SiO₂(101) (α-cristobalite, single SiOH: 4.9 nm⁻²), Cl atom (in AlCl3HHfO2; bonded to Hf; one of 2 alike) of the adsorbed product of the step Al-O-H* + HfCl4 → Al-O-HfCl3* + HCl (earlier: AlMe3 monomer binds at O-H and loses Me as CH4, then H2O replaces the grafted group's Me with OH, releasing CH4 (twice)), θ = 0.61 nm⁻² | PBEsol ΔSCF on r2SCAN+rVV10 geometries (remark: its lab check passed, but had no case like this; the product may have lower forms) | Cl 2p3/2 binding energy (referenced to the vacuum level of the adsorbate-free surface, calibrated to one measured line): 204.33 eV
pristine Mo(110), Cl atom (in ClSi; bonded to Si; one of 2 alike) of reacted Si2Cl6 (split into 2 × ClSi (on Mo) and 4 × Cl (on Mo)), θ = 0.89 nm⁻² | r2SCAN ΔSCF on r2SCAN+rVV10 geometries (remark: its lab check passed, but had no case like this; other products may be lower) | Cl 2p3/2 binding energy (referenced to the Fermi level, calibrated to one measured line): 199.00 eV
bare Rh(111), Cl atom (in Cl2Si; bonded to Si, and to Rh of the surface; one of 2 alike) of reacted Si2Cl6 (split into 2 × Cl2Si (on Rh) and 2 × Cl (on Rh)), coverage 1.01 per nm² | r2SCAN ΔSCF on r2SCAN+rVV10 geometries (remark: its lab check passed, but had no case like this; other products may be lower) | Cl 2p3/2 binding energy (referenced to the Fermi level, calibrated to one measured line): 198.80 eV
bare C54-phase TiSi₂(001), Cl atom (bonded to Si, and to Ti of the surface; Cl-Si 2.45 Å, Cl-surface Ti 2.42 Å; one of 2 alike) of intact adsorbed Si2Cl6, θ = 0.64 nm⁻² | r2SCAN ΔSCF on r2SCAN+rVV10 geometries (remark: its lab check passed, but had no case like this; the thin slab distorts; the surface is metastable, as it has a lower form; partly dissociated, with a bond stretched by over 18%; at best metastable, as a reacted form is lower; a bond of the surface opens) | Cl 2p3/2 binding energy (referenced to the Fermi level, calibrated to one measured line): 198.90 eV
bare Ru(0001), Cl atom (bonded to 3 Ru of the surface; one of 3 alike) of reacted MoOCl4 (split into ClMoO (on Ru) and 3 × Cl (on Ru)), coverage 0.99 per nm² | PBEsol ΔSCF on r2SCAN+rVV10 geometries (remark: its lab check passed, but had no case like this; other products may be lower) | Cl 2p3/2 binding energy (referenced to the Fermi level, calibrated to one measured line): 198.98 eV
hydroxylated rutile SnO2(110), with 4.7 terminal OH and 4.7 bridging OH per nm², Cl atom (in ClMoO2; bonded to Mo) of the adsorbed product of the step O-H* + MoO2Cl2 → O-MoO2Cl* + HCl, coverage 0.78 per nm² | r2SCAN ΔSCF on r2SCAN+rVV10 geometries (remark: its lab check passed, but had no case like this; the product may have lower forms) | Cl 2p3/2 binding energy (referenced to the vacuum level of the adsorbate-free surface, calibrated to one measured line): 204.28 eV
pristine W(110), Cl atom (bonded to Mo) of intact adsorbed MoCl5, θ = 0.88 nm⁻² | RPBE ΔSCF on r2SCAN+rVV10 geometries (remark: its lab check passed, but had no case like this; may be in another magnetic state; at best metastable, as a reacted form is lower; a charge-transfer final state, so the main line may lie higher) | Cl 2p3/2 binding energy (referenced to the Fermi level, calibrated to one measured line): 197.04 eV
CoSi₂(111) (bare, Si-Co-Si termination), Cl atom (bonded to Si and Co of the surface) of reacted GeCl4 (split into Cl3Ge (on Co and Si) and Cl (on Co and Si)), θ = 0.91 nm⁻² | PBEsol ΔSCF on r2SCAN+rVV10 geometries (remark: its lab check passed, but had no case like this; other products may be lower) | Cl 2p3/2 binding energy (referenced to the Fermi level, calibrated to one measured line): 198.90 eV